AgAlI4 in I-4 was studied in r2SCAN+rVV10, where its calculated E_gap equals 3.5 eV.

PuS (plutonium monosulfide) in R-3m was studied in DFT-HSE06, where its calculated E_gap equals 0.0 eV. When PuS (Fm-3m) is measured, the band gap is 0.24 eV.